| formula | system | method | remark | Et − Ev (+2/+1), a-Al2O3 [eV] | EC − Et (+2/+1, a-Al2O3) [eV] | Et − Ev (+2/+1), a-SiO2 [eV] | EC − Et (+2/+1, a-SiO2) [eV] |
|---|---|---|---|---|---|---|---|
| O vacancy in the vicinity of the a-SiO2/a-Al2O3 interface | d = 0.5 Å from interface 2 into a-Al2O3, local coordination 3 × Al | HSE | one site in one model; a metastable level; includes a wider rearrangement of the stack; not converged with the cell's size; a lower structure may be missing; this method missed its lab check | 3.93 | 1.51 | 4.41 | 3.06 |